Calculated properties

With r2SCAN with half a core hole, we obtain for an O atom (neighbours Zn at 2.01 Å (which has 4 O), Zn at 2.02 Å (4 O), In at 2.07 Å (4 O), Zn at 2.13 Å (5 O); 2.55 Å from the defect) at an O vacancy (charge 0; the missing O was bonded to 3 In and 2 Zn; nearest metals In at 1.5 Å, Zn at 2.2 Å, Zn at 2.3 Å, In at 2.6 Å and In at 2.6 Å) in non-crystalline In-Zn oxide of metal composition In:Zn = 1:5 (1 eV broadening, energy scale calibrated to ZnO's measured peak) (remark: not checked against measurements; a learned potential made the glass) an O K-edge XANES peak cross-section (only peak) of 1.20 Mb. Calculations on Cl at the O position (Cl<sub>O</sub>) in baddeleyite (ZrO<sub>2</sub>) (on the O site with 3 Zr neighbours at a mean 2.09 Å, net spin 0 μB at charge +3 and 1 μB at charge +2, in a metastable form at charge +2) with DD-r2SCAN (remark: it has rearranged away from the named sites; the same atoms are lower as another defect; one charge is never the lowest (negative U); one vibration describes it poorly; the host also self-traps holes; such barriers missed their lab check, and real ones can be far lower) yield a height of the crossing point above the initial-state minimum in the configuration coordinate diagram, hole capture at q = +2 of 0.52 eV. With BEEF-vdW on rev-vdW-DF2 geometries, we obtain for an ordered monolayer of the alcohol C4H10O (R-OH → RO* + ½ H2, R = butyl) on pristine Mo(110) (4.09 molecules per nm², 2 per cell) (remark: this kind of calculation missed its lab check; such changes were mostly too negative) a work function change upon coating of -1.85 eV. With rev-vdW-DF2, we obtain for the elementary step CH<sub>3</sub>CH<sub>2</sub>I* → CH<sub>3</sub>CHI* + H* over Ru(0001) in the presence of 1.3 adsorbed PhEt molecules per nm² (1.59 nm² cell, PhEt: ethylbenzene) (remark: not checked against measurements; an adsorbed state may be short-lived) a Δ<sub>r</sub>E for separately adsorbed species of 1.37 eV. With r2SCAN+rVV10, we obtain for one Sc atom on free-standing monolayer GaSe with one Se vacancy in the upper face (remark: this method missed its lab check; a lower state that displaces an atom of the sheet isn't counted) an E<sub>ads</sub> at the most favorable site, referenced to the isolated atom, positive for binding of 3.96 eV, a lowest-energy-site energy with respect to bulk scandium of 0.23 eV and an energy at the most stable site relative to an adatom on the pristine sheet of -1.48 eV. Calculations on an O atom (bonded to 3 In and 1 Ga; to 3 In without the defect; 3.94 Å from the defect) at an O vacancy (charge +2; the missing O was bonded to 1 In and 2 Ga; nearest metals In at 2.3 Å, Ga at 2.3 Å, Ga at 2.4 Å, In at 2.9 Å and In at 3.4 Å) in amorphous In-Ga-Zn oxide (In:Ga:Zn = 3:2:1) with HSE06 on r2SCAN geometries (remark: such values missed their lab check; a learned potential made the glass; includes a lasting rearrangement of the glass) yield a nuclear quadrupole coupling constant C_Q of ¹⁷O of -2.07 MHz. Calculations on nitrogen vacancy (V_N) in the vicinity of the Al<sub>2</sub>SiO<sub>5</sub>/GaN(0001) interface (0.8 Å into the GaN from interface 2, the N face, (000-1), of GaN against Al2SiO5, at a site bonded to 3 Ga + 1 Si, Fermi level at the VBM of GaN, against N2 molecules) with HISS (remark: one site in one model; not checked against measurements) yield a defect formation energy in charge state -1 of 7.49 eV and a defect formation energy in charge state -2 of 12.15 eV. With LAK on r2SCAN geometries, we obtain for an O atom (bonded to 3 In; 2.95 Å from the defect) at interstitial H (charge -1; as H on metal; nearest metals In at 1.9 Å, In at 2.0 Å, In at 2.9 Å, In at 3.1 Å and In at 3.3 Å) in amorphous In-Zn oxide (In:Zn = 5:1) (remark: such values missed their lab check; a learned potential made the glass; usually not the lowest form at this charge; includes a lasting rearrangement of the glass) a nuclear quadrupole coupling constant C_Q of ¹⁷O of 3.03 MHz. Calculations on a defect pair of Sn at the Ga position and F in an interstitial position (Sn<sub>Ga</sub>–F<sub>i</sub>) in GaN (charge +1, C1 symmetry, local vibrational mode: the highest of 3, mostly of atoms other than the defect's F) with HSE06 at r2SCAN's lattice (remark: may lie within the host's longitudinal optical band) yield a harmonic frequency of 758 cm⁻¹. Calculations on a Si vacancy with added 4 H near the interface of Si3N4 on Si(001) (3.8 Å into the Si from interface 1) with HISS (remark: one site in one model; not checked against measurements) yield an E<sub>b</sub> relative to 4 free H atoms (positive if bound), at fixed charge q = +1 of 11.99 eV. With LAK, we obtain for interstitial F in a stack of amorphous HfO2 between TiN(001) electrodes (2.2 Å inside the electrode from interface 1, 8.6×10¹³ per cm²) (remark: one site in one model; the defect moves or rebonds away from this site; only metastable here; another form of the defect shifts it differently; only its sign was checked against measurements) an electron Schottky barrier shift (positive if the effective work function rises) of 0.01 eV. Calculations on a defect pair of Al at the Ga position and Mg at the Ga position (Al<sub>Ga</sub>–Mg<sub>Ga</sub>) in monoclinic Ga<sub>2</sub>O<sub>3</sub> (in its lowest form at each charge) with hybrid DFT (HSE06) (remark: the supercell may bias an open shell's anisotropy; not checked against measurements) yield an algebraically smallest eigenvalue of P<sub>ij</sub>, the elastic dipole tensor, in the 0 charge state (positive if the crystal expands) of -0.4 eV, an intermediate eigenvalue of the elastic dipole tensor in charge state 0 (positive for lattice expansion) of 0.8 eV and a P<sub>1</sub> in the 0 charge state (elastic dipole principal values ordered P<sub>1</sub> ≥ P<sub>2</sub> ≥ P<sub>3</sub>, positive for dilatation of the crystal) of 1.4 eV. Calculations on Pt in an interstitial position (Pt<sub>i</sub>) in ZnO (in the lowest form on its migration path) with DFT-PBEsol (remark: a rival form or path lies close; not checked against measurements) yield an Ω<sub>rel</sub> at q = 0 of 19.0 Å^3. With hybrid DFT (HSE06), we obtain for interstitial H near the interface of SiO2 on 4H-SiC(11-20) (4.3 Å into the amorphous SiO2 from interface 1, bonded to 1 O at charge +1, bonded to 1 Si at charge -1) (remark: one site in one model; its rebonding leaves an atom further out short of a bond; the H stays a proton, with its electrons on the stack's own atoms; this method missed its lab check) an isotropic Si-29 hyperfine coupling constant of the atom with the largest spin density, charge state 0 of -891.6 MHz. Calculations on a defect pair of Hf at the Al position and the O vacancy (Hf<sub>Al</sub>–V<sub>O</sub>) in sapphire (Al<sub>2</sub>O<sub>3</sub>) (charge -1, spin 1, about C1 symmetry, nucleus: Hf with 5 O at 2.09 to 2.40 Å, part of the defect and with the most spin) with r2SCAN on HSE06 geometries (remark: hardly checked against measurements for such a metal; the ground state is unsure; the orbital term is left out, and may be large; the isotropic part lacks core polarization) yield a Hf-177 isotropic HFCC of 39.2 MHz and an axial part (A∥ − A<sub>iso</sub>)/2 of the ¹⁷⁷Hf hyperfine tensor of 1.40 MHz. Calculations on Ni-for-N substitution at one site 0.8 Å below the N-terminated epsilon-TaN(10-11) surface (Ni relaxes off the site) with BEEF-vdW on rescaled rev-vdW-DF2 geometries (remark: the same calculation in rev-vdW-DF2 missed its lab check on pure metals) yield a substitution energy (Ni taken from ferromagnetic solid Ni, N returned to gaseous NH3 minus 3/2 H2) of 1.61 eV and an E<sub>seg</sub> (vs. equivalent site 4.8 Å deep, negative when this site is preferred) of -3.76 eV. Calculations on SiH<sub>2</sub>I<sub>2</sub>* → SiHI<sub>2</sub>* + H* on I-precovered, Si-terminated TaSi<sub>2</sub>(10-12) (6.5 I/nm²) (1.53 nm² cell) with r2SCAN+rVV10//rev-vdW-DF2 (remark: the same calculation in rev-vdW-DF2 missed its lab check on clean surfaces' barriers; the surface itself rearranges; an adsorbed state may be short-lived; it may split as it lands; the barrier may be far too high, as the path may not begin at the reactant's lowest pose; the search may have missed a lower arrangement of the layer; a lower path, on which other bonds change too, may exist) yield an activation energy from the adsorbed reactant of 2.50 eV. Calculations on a C atom (in C2H5; bonded to 2 H and C, and to Rh of the surface; one of 2 alike) of the adsorbed product of the step ZnEt* → Zn* + Et* (earlier: ZnEt2 dissociates at its bond to Et) on pristine Rh(111) (coverage 1.01 per nm²) with r2SCAN+rVV10 (remark: the product may have lower forms) yield a d_C-H of 1.10 angstrom, a r(C-C) of 1.51 angstrom, a C–Rh bond length to the surface of 2.08 angstrom and a height h above the top non-H atom of the adsorbate-free slab of 2.2 angstrom. With DFT (r2SCAN), we obtain for extra H atom at an interstitial site near the amorphous Al<sub>2</sub>O<sub>3</sub>/amorphous Si<sub>3</sub>N<sub>4</sub> interface (4.0 Å into the amorphous Si3N4 from interface 2, bonded to 1 N at charge +1, bonded to 1 N at charge -1) (remark: one site in one model; the H stays a proton, with its electrons on the stack's own atoms; the same calculation in HSE06 missed its lab check) a Hubbard U of the defect level, U_eff, with q = 0 as the middle charge state of -4.54 eV. Calculations on the band of the antisymmetric P-H stretch of PH2 bonded to Si (one mode per cell) at the reacting site after the step PH3(g) → PH2* + H* (at the two atoms of one dimer (bare Si and bare Si)) on 2×1 reconstruction of clean Si<sub>0.25</sub>Ge<sub>0.75</sub>(001) (2.5 nm² cell) with DFT-PBEsol (remark: the product may have lower forms) yield a d<sub>avg</sub> of the bonds involved in the stretching mode of 1.439 angstrom. Calculations on the reaction Cl(g) + H* → HCl(g) (abstraction by a radical) at a surface Si atom on H-terminated Si(111) (1.15 nm² cell) with transition-state theory on HSE06-D3(BJ)//r2SCAN+rVV10 with a CCSD(T) cluster correction (remark: r2SCAN+rVV10 missed its lab check on barriers; a lower path may exist; a state is metallic, and so sensitive to the k-mesh; its electronic state is in doubt; other bonds change too; the surface has already gained unpaired spins) yield a log10(k/s⁻¹) from the adsorbed state at 400 °C of 6.8, a log10(k/s⁻¹) from the adsorbed state at 600 °C of 8.4, a log10(k/s⁻¹) from the adsorbed state at 800 °C of 9.4 and a log10(k/s⁻¹) from the adsorbed state at 1000 °C of 10.1. Calculations on Cd on Sb's site in orthorhombic Sb2Se3 (space group Pnma) (on the 4c site with 6 Se neighbours at a mean 2.95 Å) with r2SCAN+rVV10 yield a shortest Cd–Se bond length, q = +1 of 2.68 angstrom, an off-centre displacement of the Cd atom at charge +1 of 0.79 angstrom, a shortest Cd–Se bond length, q = -1 of 2.67 angstrom and an off-centre displacement of the Cd atom at charge -1 of 0.63 angstrom. Calculations on Er on Sc's site in ScAl7N8 (space group Cm) (an ordered alloy) with DD-RSH-CAM yield a photoluminescence linewidth at 300 K for recombination of a conduction-band electron with the defect in charge state +1 of 0.61 eV. With rev-vdW-DF2, we obtain for the band of the symmetric stretch of H bonded to Ge and Si (one mode per cell) at the reacting site after the step Ge2H6(g) → Ge2H5* + H* (at the two atoms of one dimer (bare Si and bare Ge)) on Si(001)-2×1 surface without adsorbates (2.4 nm² cell) (remark: the product may have lower forms) a harmonic vibrational frequency of 880 cm⁻¹. Calculations on a neutral S atom on C's site in H-covered 3C-SiC(001)-2×1 (1.52 nm² cell) with rev-vdW-DF2//r2SCAN+rVV10 (remark: r2SCAN+rVV10 missed its lab check) yield a segregation energy E(L2) − E(L8) of -0.04 eV, a segregation energy from the eighth atomic layer to the fourth atomic layer (between the dimer rows) (negative if favourable) of 0.10 eV, a segregation energy from the eighth atomic layer to the fourth atomic layer (under a dimer row) (negative if favourable) of 0.63 eV and an E<sub>seg</sub>, L8 → L6 (negative if favorable) of 0.20 eV. With HSE06 on r2SCAN+rVV10 geometries, we obtain for layered hexagonal ZnO with its layers held flat and S on 2.08% of the anion sites (stress-free, Zn48O47S cell) (remark: this method missed its lab check) a computed bandgap energy (counting any defect levels) of 2.43 eV. With DFT (r2SCAN), we obtain for an O atom (bonded to 2 In, 1 Ga and 1 Zn; 2.82 Å from the defect) at an O vacancy (charge 0; the missing O was bonded to 3 In; nearest metals In at 1.9 Å, In at 2.0 Å, In at 2.6 Å, Ga at 2.7 Å and Ga at 3.2 Å) in amorphous indium gallium zinc oxide with an atomic ratio of In:Ga:Zn = 2:1:3 (remark: such values missed their lab check; a learned potential made the glass) a nuclear quadrupole coupling constant C_Q of ¹⁷O of 1.52 MHz and an EFG asymmetry parameter η of 0.60. With r2SCAN+rVV10, we obtain for a loss peak (mostly the O-H stretch of OH bonded to Ru and Si) in the infrared difference spectrum (after less before, reacting groups only, field normal to the surface, 20 cm-1 line width) of the step O-Ru(EtCp)* + N2H4 → O-Ru(NHNH2)* + EtCpH (earlier: Ru(EtCp)(dmpd) binds at O-H and loses dmpd as Hdmpd; dmpd = 2,4-dimethylpentadienyl) on low-cristobalite SiO<sub>2</sub>(101) (single-silanol coverage: 4.9 nm⁻²) (1.6 nm² cell) (remark: not checked against measurements; the product may have lower forms) a loss of infrared intensity per cell, expressed as that of a single line of equal height of 7.6 km/mol. With DD-PBE0, we obtain for F on O's site in amorphous In-Ga-Zn oxide (In:Ga:Zn = 2:1:1) (at an O site originally bonded to Zn at 1.99 Å, Zn at 2.02 Å, In at 2.15 Å, In at 2.17 Å) (remark: a learned potential made the glass; not checked against measurements; one site in one model) a Fermi level, counted upwards from the conduction band minimum, at which the ion takes two electrons and parts into a neutral O vacancy and a distant ion (charge +1) of 0.38 eV. With PBE0-D3(BJ)//ωB97X-D3(BJ), we obtain for the reactant complex of the gas-phase ligand exchange RhCl3 + Al(N(CH3)2)3 → Rh(N(CH3)2)Cl2 + Al(N(CH3)2)2Cl (singlet) (remark: not checked against measurements; a ground state's spin is unsure) an enthalpy relative to the separated reactants at 298 K of -140.4 kJ mol⁻¹. With HSE06-D3(BJ)//r2SCAN+rVV10, we obtain for the reaction OH* + MeOH → OMe* + H2O (surface group's replacement) on hydroxylated C-type (bixbyite) Y<sub>2</sub>O<sub>3</sub>(111) with 3.1 bridging OH per nm² (1.94 nm² cell) (remark: not checked against measurements; the product isn't quite the equation's) a reaction energy after byproduct desorption, relative to the separated reactants of -0.07 eV, an energy of the adsorbed products relative to the separated reactants, prior to desorption of -1.13 eV and a desorption energy E<sub>des</sub> of the gaseous product of 1.06 eV. With HSE06 on r2SCAN geometries, we obtain for a Zn atom (bonded to 4 O at 1.90 to 2.03 Å) (the lower in coupling of 2 such) in amorphous indium gallium zinc oxide with an atomic ratio of In:Ga:Zn = 1:1:2 (defect-free, quenched sample 8) (remark: such values missed their lab check; a learned potential made the glass) a ⁶⁷Zn quadrupole coupling constant (C_Q) of -22.5 MHz.